Calculations on Ce2Fe3CoP4 in C222 with hybrid DFT (HSE06) yield an E_form of -0.69 eV/atom.

With HISS, we obtain for MgZr4Cu in No. 123 a density of states within about 0.4 eV of the Fermi energy of 0.475 states/eV per atom.

With HSE06+BSE, we obtain for AlB2N3 in Imm2 (+2% biaxial strain in the (010) plane) an index of refraction n at a wavelength of 589 nm accounting for electron-hole attraction of 2.216.

Calculations on CaIrMnSi2 in No. 119 with MACE-MPA-0 (machine-learned potential) (remark: without LO-TO splitting) yield a highest-frequency Γ mode without LO–TO splitting of 338 cm-1.

Calculations on HfZr2Zn3Al6 in No. 12 with DFT (r2SCAN) yield a density of states within about 0.4 eV of the Fermi energy of 0.250 states/eV per atom, a max. Γ phonon freq. (computed cell) of 353.2 cm-1 and an energy of mixing ΔE_mix (reference states: HfZnAl2 and ZrZnAl2, both in space group P4/mmm) of 0.114 meV atom⁻¹.

Calculations on TlLiMg3O4 in No. 8 with r2SCAN+D4 yield a calculated direct gap Eg,dir of 3.280 eV.

With DFT (r2SCAN), we obtain for MgVGe in No. 129 an atomic volume of 16.6 Å³/atom.

With r2SCAN+D3(BJ), we obtain for SrAgO2 in No. 12 (uniaxial strain ∥ [001]: +2.4%) (remark: doubtful) a static dielectric constant of 17.4.

With HISS, we obtain for Ba2ZnO2ClBr in No. 107 a calculated bandgap of 3.70 eV.

With rev-vdW-DF2, we obtain for AlAsSiSe in No. 156 an E_form of -0.42 eV/atom.

With DFT (r2SCAN), we obtain for LiVF6 in No. 12 (uniaxial strain ∥ [001]: -1.2%) an atomic volume of 12.5 Å³/atom.

With r2SCAN+SOC, we obtain for MoRu2 in No. 139 a calculated bandgap of 0.00 eV.